DFT results

formula  space group  theory  energy of formation [eV per atom]
Cr₆O₁₁ (chromium oxide)  No. 2  r²SCAN+U  -2.15
Cs₂SrPbBr₆ (cesium strontium lead bromide)  No. 123  r²SCAN+rVV10  -1.85
MgNi₄O₉  No. 13  r²SCAN+U  -0.93
TlY₃O₆ (thallium yttrium oxide)  No. 148  DFT (r2SCAN)  -3.07
BiSnO2F  P21/m  DFT (r2SCAN)  -1.67
CrGeS₃  No. 148  r²SCAN+rVV10  -0.68
RbNa2CuO2  I4mm  DFT (r2SCAN)  -1.22
intermetallic SrCuZn  No. 12  DFT (r2SCAN)  -0.14
AgYPo₂  No. 113  r²SCAN+rVV10  -0.81
Eu₂SiN₃  No. 64  DFT (r2SCAN)  -1.43
intermetallic CrCoRu  No. 11  DFT (r2SCAN)  0.18
Y2PdGe6  Amm2  DFT (r2SCAN)  -0.53
K₂Cs₂OBr₂  No. 139  r²SCAN+rVV10  -1.71
intermetallic MgTi₅  No. 187  DFT (r2SCAN)  0.07
PbTlSeI  No. 160  r²SCAN+rVV10  -0.64
intermetallic Ba₂Pd₄AgBi₃  No. 115  r²SCAN+rVV10  -0.62
intermetallic Y₂NiPt₃Al₄  No. 115  DFT (r2SCAN)  -1.07
AlTeBr  No. 12  r²SCAN+rVV10  -0.85
intermetallic W₅Mo  No. 12  DFT (r2SCAN)  0.01
BiGaV₂O₈ (bismuth gallium vanadium oxide)  No. 164  DFT (r2SCAN)  -2.15
ScTiSb (scandium titanium antimonide)  No. 139  DFT (r2SCAN)  -0.80
Bi6FeTi4O18  Fmm2  r²SCAN+U  -2.16
Er₂Ni₃B₆ (erbium nickel boride)  No. 65  DFT (r2SCAN)  -0.65
intermetallic La₃NiIr₂Zn₃  No. 189  DFT (r2SCAN)  -0.57